First-principles data

crystal; symmetry; method; result
Hf-Zr-Ag compound HfZrAg₃; P4/nmm, no. 129; r²SCAN; "nearest neighbours (Ag–Ag) 2.85 Å; nearest neighbours (Hf–Ag) 2.93 Å; nearest neighbours (Zr–Ag) 2.93 Å"
Fr₈Br₃Cl₅; R-3m, no. 166; r2SCAN+rVV10; "nearest neighbours (Fr–Cl) 3.53 Å; nearest neighbours (Fr–Br) 3.65 Å"
ZnCl2; P42/nmc; r2SCAN+rVV10; nearest neighbours (Zn–Cl) 2.27 Å
Sc-Hf-Ni compound ScHfNi; Pnma, no. 62; r²SCAN; "nearest neighbours (Hf–Ni) 2.49 Å; nearest neighbours (Sc–Ni) 2.55 Å"
Ba-Ag-Ga compound Ba₃Ag₃Ga; C2/m, no. 12; r²SCAN; "nearest neighbours (Ag–Ga) 2.62 Å; nearest neighbours (Ag–Ag) 2.95 Å; nearest neighbours (Ba–Ag) 3.40 Å"
La-Y-Cu compound LaYCu; I4mm, no. 107; r²SCAN; "nearest neighbours (Y–Cu) 2.92 Å; nearest neighbours (La–Cu) 3.20 Å"
Sr-Pt-Zn-Ga compound Sr₂Pt₃Zn₄Ga; P-4m2, no. 115; r²SCAN; "nearest neighbours (Pt–Zn) 2.54 Å; nearest neighbours (Zn–Ga) 2.58 Å; nearest neighbours (Sr–Pt) 3.25 Å"
NiCuSb2; P-3m1; r²SCAN; "nearest neighbours (Ni–Cu) 2.55 Å; nearest neighbours (Ni–Sb) 2.61 Å"
KH₂C₁₀O₈S₄; P-1, no. 2; r²SCAN; "nearest neighbours (H–O) 1.14 Å; nearest neighbours (C–O) 1.22 Å; nearest neighbours (C–C) 1.36 Å; nearest neighbours (C–S) 1.72 Å; nearest neighbours (K–O) 2.69 Å"
CH₄LaNaO₇P₂; P2₁/c, no. 14; r2SCAN+rVV10; "nearest neighbours (H–O) 0.97 Å; nearest neighbours (H–C) 1.09 Å; nearest neighbours (P–O) 1.52 Å; nearest neighbours (Na–O) 2.30 Å; nearest neighbours (La–O) 2.33 Å"
Pt-Au compound Pt₅Au₃; Cmmm, no. 65; r²SCAN; "nearest neighbours (Pt–Pt) 2.78 Å; nearest neighbours (Au–Au) 2.80 Å"
Co-Ni compound Co₅Ni; P-62m, no. 189; r²SCAN; "nearest neighbours (Co–Co) 2.46 Å; nearest neighbours (Co–Ni) 2.46 Å"